* vacancy-ordered double perovskite Rb<sub>2</sub>SnBr<sub>6</sub>(111) surface, 6.1 Å film: PBEsol ionization potential 6.38 eV
* ordered CdSe<sub>0.2</sub>Te<sub>0.8</sub> [Cm], Te<sub>i</sub><sup>0</sup>, 30-atom cell, from the pure elements: LDA (remark: doubtful: it includes the strain energy of another functional's geometry) formation energy 1.11 eV
* W<sub>3</sub>Pd<sub>3</sub>Si<sub>2</sub>Ge [P-6]: PBEsol volume 14.4 Å³/atom
* ordered PdGe<sub>0.125</sub>Si<sub>0.875</sub> [Pm]: PBEsol density 7.910 g/cm³, mean distance to the nearest neighbour 2.439 Å, lattice constant a 5.612 Å, lattice constant b 6.837 Å, lattice constant c 6.131 Å, β of the conventional cell 90.02 °